compound  symmetry  method  volume-normalised absorption cross-section of a small spherical particle in water over 400–700 nm [μm²/μm³]  volume-normalised absorption cross-section of a small spherical particle in water over 700–1350 nm [μm²/μm³]
Na₃PoS₂  Ibam  r²SCAN+rVV10  14  8.1
tetragonal PdO  P4₂/mmc  r2SCAN  13  1.6
ordered Mg₀.₅Zn₀.₅Ni  Fm-3m  r2SCAN  25  5.7
rutile TaO₂  -  r2SCAN  33  14